1. clean W(110), reaction MoOCl4 → MoOCl3* + Cl* at a full inhibitor layer of (dimethylamino)trimethylsilane (bound by SiMe3(NMe2) → SiC5H14N* + ½ H2; 2.0 per nm²), A = 1.48 nm² per cell: rev-vdW-DF2//r2SCAN+rVV10 (remark: not checked against measurements; the inhibitors move aside, over an unknown barrier) transition-state energy referenced to the reactants at infinite separation -3.56 eV, E$_{TS}$ − E$_{IS}$, with the adsorbed state as initial state (IS) 0.48 eV
2. gas-phase cleavage of the parent ion TaH$_2$F⁺ into the fragment ion TaH$_2$⁺ and atomic F: ωB97M-V//ωB97X-D3(BJ) (remark: not checked against measurements) E$_{diss}$ at 0 K 6.35 eV
3. gaseous Si2H5Cl, name: chlorodisilane: CCSD(T)//ωB97X-D3(BJ) (remark: not checked against measurements) vertical electron detachment energy of the anion 1.66 eV
4. InGaZnO$_4$ (amorphous, low density, 4.75 g/cm³), In atom (with a share of the trapped electrons; neighbours O at 2.04, 2.19, 2.32 and 2.40 Å; nearest metal In at 2.90 Å; 5.04 Å from the defect) at an O vacancy holding one H (charge -1; as H on metal; the missing O was bonded to 3 In; nearest metals In at 2.0 Å, In at 2.2 Å, In at 2.3 Å, Ga at 3.2 Å and Zn at 3.6 Å): r2SCAN (remark: a learned potential made the glass; it may ionize in a larger cell; metals trap two of the electrons, and in HSE06 such forms are almost never as stable as charge +1) additional s electron count in the atom's sphere compared with its defect-free value 0.11
5. gas-phase reaction Rh(thd)(cod) → Rh(thd) + cod, cod: 1,5-cyclooctadiene, thd: 2,2,6,6-tetramethyl-3,5-heptanedionato: PBE0-D3(BJ) shortest Rh-C bond to the ligand that leaves, measured in the reactant before dissociation 2.087 angstrom, max. Rh-C bond length, leaving ligand in reactant 2.103 angstrom, total Wiberg-Mayer bond order to the leaving ligand 2.06, QTAIM charge of the leaving ligand in the reactant -0.07 e, ΔE$_{elec}$ for dissociation into unrelaxed fragments 486 kJ/mol
6. monoclinic HfO$_2$ (P2$_1$/c), C$_{i}$, spin magnetic moments of 1 and 0 μB in charge states -1 and -2, respectively, metastable in charge state -1: HSE06 (remark: one charge is never the lowest (negative U); such barriers missed their lab check, and real ones can be far lower) classical thermal barrier for electron capture from the 1D configuration-coordinate model, starting charge state -1 0.32 eV, activation barrier for capture of an electron at charge -1, Marcus model 0.30 eV
7. Si(111), H-capped at every top Si atom, with Br in place of 0.9 H per nm², surface area of 1.15 nm² per cell: r2SCAN+rVV10 (remark: this method missed its lab check on level shifts) vacuum level offset between the modified and unmodified surfaces (modified minus unmodified), referenced to the bulk-like region of the slab 0.20 eV
8. RhCl(PF3)2* + Al* → Rh(PF3)2* + AlCl* step on the (211) surface of Rh: harmonic transition-state theory on optB88-vdW//rev-vdW-DF2 (remark: the same calculation in rev-vdW-DF2 missed its lab check on barriers; the barrier may be far too high, as the path may not begin at the reactant's lowest pose; only an estimate, as no saddle converged) log10 k$_b$ (s⁻¹ per site, unit coverages) at 300 °C 4.0
9. β-Si$_3$N$_4$, Mn$_{Si}$, charge -2, spin 5/2, about Cs symmetry, nucleus: Si with 4 N at 1.65 to 1.76 Å, 3.04 Å from the atom with the most spin, mean of 2 alike: r2SCAN on HSE06 geometries (remark: the isotropic part lacks core polarization) isotropic hyperfine interaction with the ²⁹Si nucleus -5.34 MHz, b(²⁹Si) (A∥ = a + 2b) -0.52 MHz
10. clean GaAs(111)A-2×2, reaction CBr4(g) → CBr3* + Br* (dissociative adsorption; CBr3 goes to the As atom and Br to the Ga atom) at two bonded surface atoms (bare Ga and bare As), 1.66 nm² cell: r2SCAN+rVV10 difference in zero-point energy between the transition state and the adsorbed state -0.03 eV, zero-point correction to E$_{TS}$, with the separated reactants as the zero of energy -0.02 eV, change in the pre-reaction adsorption energy on including ZPE 0.01 eV
11. the reaction Ru(acac)3* → Ru(acac)2* + acac* on Ru(0001) precovered with 5.0 H per nm², 1.59 nm² cell, acac: acetylacetonate: harmonic transition-state theory on RPBE//rev-vdW-DF2 (remark: the search may have missed a lower arrangement of the layer; DFT didn't follow the whole path; may be too fast, as any rise to the separated fragments isn't counted; the reactant is unbound in this method, so this means little) log10 of the forward rate constant in s⁻¹ at 200 °C 9.7, log10 of the forward rate constant in s⁻¹ at 300 °C 10.1, log10 of the forward rate constant in s⁻¹ at 400 °C 10.5
12. gaseous Mo(CO)2, name: dicarbonylmolybdenum: ωB97M-V//ωB97X-D3(BJ) (remark: a ground state's spin is unsure) ionisation energy (vertical) 7.27 eV, AIE 6.62 eV
13. CuAl$_2$ (I4/mcm), H-N interstitial pair, θ-phase structure, supercell of 96 sites, pair separation 4.45 Å, no shared host neighbors, H with 2 Al neighbors, N with 4 Al neighbors: RPBE on rescaled r2SCAN geometries (remark: not checked against measurements) binding energy E$_b$ (positive values indicate an attractive interaction) 0.023 eV
14. Ti$_2$N (P4$_2$/mnm), Al$_{i}$ diffusion: optB86b-vdW on r2SCAN geometries (remark: not checked against measurements) migration energy along [001] 0.08 eV, 3D migration barrier 2.31 eV, solution energy at the highest saddle point, relative to bulk Al 4.44 eV
15. a-InGaZnO (In:Ga:Zn = 1:1:2), O atom (bonded to 1 In, 1 Ga and 1 Zn; 2.77 Å from the defect) at an O vacancy (charge 0; the missing O was bonded to 2 Ga and 1 Zn; nearest metals Ga at 1.4 Å, Ga at 1.4 Å, Zn at 2.1 Å, In at 3.1 Å and Zn at 3.2 Å): r2SCAN (remark: such values missed their lab check; a learned potential made the glass) ¹⁷O NMR quadrupolar coupling parameter C_Q 5.15 MHz, EFG tensor asymmetry 0.21
16. the gas-phase dissociative ionization e⁻ + FeCl(CO)4 → Fe(CO)4⁺ + Cl + 2 e⁻: B2GP-PLYP-D3(BJ)//ωB97X-D3(BJ) (remark: not checked against measurements; a ground state's spin is unsure) minimum energy thermochemically required for the reaction at 0 K 10.70 eV
17. cyclo[CH(O)CHCHCHCHCHCHCH]* + O* → cyclo[C(O)CHCHCHCHCHCHCH]* + OH* on Cu(111): rev-vdW-DF2 breaking C-H bond distance at the TS 1.32 angstrom, length of the forming H-O bond in the transition state 1.31 angstrom, magnitude of the imaginary vibrational wavenumber at the saddle point, slab kept rigid 1316 cm-1, net QTAIM charge on the adsorbate in the transition state -1.37 e, ΔE$_{ZPE}$‡ for the forward reaction -0.16 eV
18. amorphous Ga-Zn-O with Ga:Zn = 1:1, Zn atom (bonded to 5 O; 2.54 Å from the defect) at interstitial H (charge -1; as a hydroxyl; nearest metals Ga at 2.4 Å, Ga at 2.5 Å, Zn at 2.5 Å, Ga at 2.7 Å and Ga at 2.9 Å): LAK on r2SCAN geometries (remark: such values missed their lab check; a learned potential made the glass; metals trap two of the electrons, and in HSE06 such forms are almost never as stable as charge +1; includes a lasting rearrangement of the glass) ⁶⁷Zn quadrupolar coupling constant C_Q -15.9 MHz
19. gaseous GaMe3(OMe2), name: (dimethyl ether)trimethylgallium: ωB97M-V//ωB97X-D3(BJ) C 2p AO contribution to the ionized MO (vertical ionization) 74 %, Ga 4p AO contribution to the ionized MO (vertical ionization) 10 %, H 1s AO contribution to the ionized MO (vertical ionization) 7 %, C 2s AO contribution to the ionized MO (vertical ionization) 5 %, r.m.s. radius of the orbital that loses an electron on vertical ionisation 1.9 angstrom
20. antiparallel bilayer HfS$_2$ sliding from AbC AcB to AbC BaC stacking, P = 8 GPa along the layer normal, ABC notation starting at the bottom, uppercase for anion sites: optB86b-vdW (remark: not checked against measurements; sensitive to the choice of valence shells) interlayer sliding barrier 54.06 meV per unit cell, E$_{barrier}$/A for interlayer sliding 4.783 meV/Å², ideal interlayer shear strength 1148 MPa
21. α-cristobalite SiO$_2$(101) at a hydroxyl coverage of 4.9 nm⁻² (one OH per silanol Si), reaction O-WF5* + H → O-WF4* + HF (ligand's removal by a hydrogen atom; following O-H* + WF6 → O-WF5* + HF; the grafted W is bonded to one O of the surface), in-plane supercell area of 1.63 nm²: RPBE//r2SCAN+rVV10 (remark: not checked against measurements) E(TS) − E(adsorbed reactants) 0.41 eV, E(TS) − E(separated reactants) 0.42 eV, reverse activation barrier E$_a$,r with respect to the adsorbed products 1.29 eV
22. amorphous In-Ga-Zn oxide (In:Ga:Zn = 3:1:2), O atom (bonded to 1 Ga and 3 Zn; 2.96 Å from the defect) at interstitial H (charge -1; as H on metal; nearest metals Ga at 1.6 Å, In at 2.2 Å, Zn at 3.2 Å, Zn at 3.3 Å and Zn at 3.3 Å): LAK on r2SCAN geometries (remark: such values missed their lab check; a learned potential made the glass; usually not the lowest form at this charge; the sign means little, as η is near 1) ¹⁷O NMR quadrupolar coupling parameter C_Q -3.63 MHz
23. slab model of the orthorhombic Pbcn Hf$_{0.5}$Zr$_{0.5}$O$_2$ (010) surface (free-standing, 6 cation layers), 1 H$_2$O adsorbed on each side of the slab per 26 Å² cell, Hf and Zr on alternating planes, indexed to a 4.9 × 5.7 × 5.2 Å bulk cell: LDA on r2SCAN+rVV10 geometries (remark: not checked against measurements; it may have no barrier to the lower form; sensitive to the arrangement of H; only metastable) abs. face-to-face vacuum-level offset 0.41 eV
24. amorphous In-Zn oxide (In:Zn = 1:1), O atom (bonded to 1 In and 3 Zn; 3.58 Å from the defect) at an O vacancy (charge +2; the missing O was bonded to 2 In and 2 Zn; nearest metals Zn at 2.3 Å, In at 2.5 Å, In at 2.7 Å, Zn at 3.1 Å and Zn at 3.2 Å): HSE06 on r2SCAN geometries (remark: such values missed their lab check; a learned potential made the glass) ¹⁷O NMR quadrupolar coupling parameter C_Q -1.65 MHz
25. bilayer of α-In2Se3-type Ga2S3 (fourfold side down) midway between AbBcA BaAcB and AbBcA CbBaC stacking, anion positions in capital letters, lowest atomic plane first: rev-vdW-DF2 (remark: not checked against measurements; sensitive to the choice of valence shells) energy relative to AbBcA BaAcB stacking 15.57 meV per unit cell, van der Waals gap (distance between facing atomic planes) 3.219 angstrom
26. Mo(110), with half a layer of O in threefold hollows (2×1), Cl atom (bonded to 3 Mo of the surface) of the adsorbed product of the step TiCl4 → TiCl3* + Cl*, coverage 0.89 per nm²: r2SCAN+rVV10 (remark: the product may have lower forms) length of the shortest bond from chlorine to surface molybdenum 2.50 angstrom, d$_{max}$(Cl–Mo_surf) 2.59 angstrom, height along the surface normal, measured from the adsorbate-free slab's topmost heavy atom 0.8 angstrom
27. a shorted capacitor of wurtzite AlN (0001) between Ti-ended TiN(111) electrodes, 10 cation planes thick, rock-salt TiN strained to fit the film, abrupt single-domain model: PBEsol with a finer k-mesh on r2SCAN+rVV10 geometries (remark: the same calculation in HSE06 missed its lab check; sensitive to spin) electron Schottky barrier height with polarization pointing away from the interface 1.80 eV, electron Schottky barrier height with polarization pointing toward the interface 2.12 eV, p-type Schottky barrier with polarisation pointing away from the interface 2.43 eV, Schottky barrier for holes Φ$_{Bp}$ (P toward the contact) 2.11 eV
28. fcc Ir(100) with 4.2 O atoms per nm², deposited at random and annealed, mean of 2 samples, 118 Å² surface cell: r2SCAN (remark: not checked against measurements) k∥-conserving fraction of electron reflection 0.43, R$_{inter}$ (fraction of electrons reflected into another band) 0.38
29. V_O near the a-HfO$_2$/a-In$_2$O$_3$ interface, 2.0 Å into the amorphous HfO2 from interface 1, total charge +2, reaction: H in the O vacancy + H on a nearby anion → the vacancy + H2: r2SCAN + transition-state theory with a kT/h prefactor (remark: one path at one site in one model; the H2 is bound to the site; not checked against measurements) common logarithm of the forward rate coefficient in s⁻¹, with zero-point correction, at 125 °C 3.0, common logarithm of the forward rate coefficient in s⁻¹, with zero-point correction, at 400 °C 7.3
30. [TiF$_3$(H$_2$O)$_3$]⁺ + F⁻ ⇌ [TiF$_4$(H$_2$O)$_2$] + H$_2$O in water: ωB97M-V/SMD//B3LYP-D4 with 12 explicit outer waters plus a DLPNO-CCSD(T) correction found without them (remark: the same calculation in ωB97M-V/SMD missed its lab check; the method's mean absolute error on like measurements is 2.3 log units) log10 of the complex formation constant at 25 °C 8.7
31. gaseous Ca(O2CH)2, name: bis(formato)calcium: PBE0-D3(BJ)//ωB97X-D3(BJ) (remark: not checked against measurements) ionisation energy (vertical) 10.42 eV, adiabatic ionization potential with rearrangement of the cation 9.75 eV, adiabatic electron affinity (AEA) 0.37 eV, vertical electron detachment energy of the anion 0.77 eV
32. InAs:C (F-43m, N_C = 6.6×10²⁰ cm⁻³, 3.7% of As sites), periodic impurity array (q = 0), undoped r2SCAN+rVV10 latt. params., w/o SOC: HSE06 on r2SCAN geometries (remark: this method missed its lab check) blue shift of the absorption edge 0.273 eV, hole optical mass 0.465 m_0, plasma energy E$_p$ without background dielectric screening 1.40 eV